Computed values

CsDyS2 (P63/mmc) by HSE06 (remark: 4f levels left out) -> computed smallest direct gap 3.74 eV
Cl3O8Rb3S2Sn2 (C2/m) by r²SCAN+SOC -> valence-band spin splitting 0.00 meV, spin-splitting parameter α of the valence band 0.00 eV Å, SOC-induced conduction-band spin splitting 0.00 meV, conduction-band spin-splitting constant α 0.00 eV Å